DFT results

crystal	space group	system	theory	result
Ir$_{2}$AcB$_{2}$	I4/mmm	-	PBE	density 12.65 g/cm3; energy above the convex hull of competing phases 65 meV per atom; E$_{coh}$ 6.78 eV per atom; Fermi-level density of states 0.34 per eV per atom
Hf$_{3}$CsTe$_{2}$(001) surface	P4/mmm	-	r2SCAN+rVV10	specific surface energy 0.28 J m⁻²
Rh$_{3}$Te	I4/mmm	no spin	r2SCAN	atomic volume 19.2 A^3/atom
InScRb$_{2}$O$_{4}$	P-3m1	-	HSE06	computed direct band gap 4.21 eV